Calculated properties

orthorhombic Ga2Ca5Sb6 [Pbam], H interstitial, at the chemical potential limit most favorable to the defect by r²SCAN+rVV10 with HSE06 band edges => formation energy (EF = Eg/2) 1.25 eV
orthorhombic Rb3PO4(100) surface [Pnma], O termination above 2 Rb by r²SCAN => offset of occupied surface levels above the VB edge 0.52 eV, bulk CBM minus lowest unoccupied surface-state energy 0.37 eV, isotropic surface stress f (tensile positive) 0.3 N/m
chalcopyrite BeGeN2, substitutional Mn on the Ge site by r²SCAN with HSE06 band edges => PL band width W(300 K) for electron capture by the +1 state 0.60 eV
tetragonal MoNiSr2O6(001) surface, NiMoO4 termination above Sr2O2, from the bulk band edges by HSE06 => valence band maximum below the vacuum level 7.01 eV
rhombohedral FeF3 [R-3c], (10-14) surface, ending in F over FeF, from the bulk band edges by HSE06 => E_vac − E_CBM 6.84 eV
PbSe2 [I4/mcm], (112) surface, ending in Se over Pb2Se2 by r²SCAN+rVV10 => outward relaxation of surface Se atoms relative to the slab center -0.03 Å
monoclinic Ca4GeN4 [P21/c], substitutional C on the N site, Wyckoff 4e, x = 0.4, y = 0.52, z = 0.61 by r²SCAN with HSE06 band edges (remark: further charges may be stable) => (2+/3+) CTL above the VBM 0.89 eV, (2+/3+) CTL below the CBM 1.57 eV, (+/2+) CTL above the VBM 1.46 eV, (+/2+) CTL below the CBM 0.99 eV, (-/+) CTL above the VBM 1.71 eV, (-/+) CTL below the CBM 0.75 eV
monoclinic ZrHfO4 [Pc], defect pair of a Hf vacancy defect and the H interstitial, ordered mixed crystal by HSE06 (remark: the host may rearrange around v_Hf–H_i(+1)) => net magnetic moment of the defect with charge +1 0 μ_B
hexagonal MoW2Se2S4 [P-6m2], Mo vacancy defect by HSE06 => (-/0) CTL above the VBM 0.93 eV, (-/0) CTL below the CBM 0.55 eV
olivine-type Mg2GeS4, Ge vacancy defect by r²SCAN with HSE06 band edges (remark: further charges may be stable) => (+/2+) CTL above the VBM 1.38 eV, (+/2+) CTL below the CBM 2.11 eV, (0/+) CTL above the VBM 1.64 eV, (0/+) CTL below the CBM 1.86 eV, (4-/3-) CTL above the VBM 3.07 eV, (4-/3-) CTL below the CBM 0.43 eV
Cu2InGaTe2Se2 [C2], Mg on Ga's site, in the growth that favours it most by r²SCAN+rVV10 with HSE06 band edges => formation energy (EF = Eg/2) 0.33 eV
triclinic Fe2Rb4S5(110) surface [P-1], Rb termination above 2 Rb, from the bulk band edges by HSE06 => E_vac − E_CBM 1.64 eV
monoclinic PrAl3B4O12(10-2) surface, O (out of 3 O) termination above half a layer of B4O6, 2 O (out of 3 O) and PrAl3, from the bulk band edges by HSE06 (remark: 4f levels left out) => E_vac − E_CBM 2.23 eV
rhombohedral Sb [R-3m], dilute Hf solute by r²SCAN+rVV10 (remark: it replaces Sb) => enthalpy of dissolution of the solute from its elemental form 0.66 eV, solution enthalpy at the solid solubility limit 2.15 eV, solute-induced volume change -10.3 Å³ per solute atom
monoclinic CdMgTe2(010) surface [Cm], CdMgTe2 termination above CdMgTe2 by r²SCAN+rVV10 => outward relaxation of surface Te atoms relative to the slab center 0.22 Å, outward relaxation of surface Mg atoms relative to the slab center -0.53 Å, outward relaxation of surface Cd atoms relative to the slab center -0.59 Å
monoclinic Cd2HgSe3 [Cc], Se vacancy defect, Wyckoff position 4a (0.37, 0.42, 0.12) by DD-RSH-CAM (remark: further charges may be stable) => (0/2+) CTL above the VBM 1.15 eV, (0/2+) CTL below the CBM 0.13 eV
orthorhombic NbCu2KSe4 [Ama2], Nb vacancy defect, at the chemical potential limit most favorable to the defect by r²SCAN+rVV10 with HSE06 band edges => defect formation energy of the +1 charge state for EF at the valence band edge 1.07 eV, defect formation energy of the 0 charge state for EF at the valence band edge 1.62 eV, defect formation energy of the -1 charge state for EF at the valence band edge 2.70 eV, defect formation energy of the -3 charge state for EF at the valence band edge 6.26 eV, defect formation energy of the -4 charge state for EF at the valence band edge 8.92 eV, defect formation energy of the -5 charge state for EF at the valence band edge 11.51 eV
RuSi1−xZrx (x = 0.5) [Pm-3m], randomly substituted solid solution by r²SCAN => E_form -0.68 eV atom⁻¹
orthorhombic SrFe3P3O12(010) surface [Imma], half a layer of O termination above half a layer of SrPO2, half a layer of O and FeO2 by r²SCAN+U => offset of occupied surface levels above the VB edge 0.12 eV, isotropic surface stress f (tensile positive) 1.5 N/m
51R-SiC(01-12) surface [R3m], C (out of Si3C3) termination above SiC (out of Si5C5), Si2C2 (out of Si3C3), half a layer of Si2C2 and Si2C2 and, on the other side, half a layer of Si2C2 termination above SiC (out of Si3C3), Si4C4 (out of Si5C5), Si3C2 (out of Si3C3) and Si2C2 by r²SCAN => mean surface energy γ 3.50 J/m2, average isotropic surface stress (positive = tensile) 0.1 N/m [measured: SiC (phase not stated): mean surface energy 2.8 J/m² (ceramic)]
tetragonal ZnCdMg2S4 [I-42m], Cd vacancy defect by r²SCAN with HSE06 band edges => no-phonon line energy for electron trapping by the defect in charge state -1 1.55 eV, relaxation energy E_rel (electron capture, initial charge -1) 0.54 eV, mean phonon energy Eph for capture of an electron by the -1 charge state 32 meV, lower bound on the HR factor for electron capture at charge -1 16.8, classical electron capture barrier ΔEb (initial charge -1) 0.47 eV, peak emission energy Eem for electron capture at charge -1 (if radiative) 1.01 eV
wurtzite GaN, defect pair of substitutional Zn on the Ga site and the Be interstitial by HSE06 => binding energy (Zn_Ga′ + Be_i•• → (Zn_Ga–Be_i)•, energy cost of separating the pair) 1.47 eV
orthorhombic Ge4Se9 [Pca21], substitutional P on the Se site, Wyckoff position 4a (0.18, 0.54, 0.81) by r²SCAN+rVV10 with HSE06 band edges => (0/+) CTL above the VBM 0.79 eV, (0/+) CTL below the CBM 1.49 eV, (-/0) CTL above the VBM 0.88 eV, (-/0) CTL below the CBM 1.39 eV
Fe3PdN [Pm-3m], (110) surface, ending in half a plane of Fe over FePdN by r²SCAN => vacuum work function 4.24 eV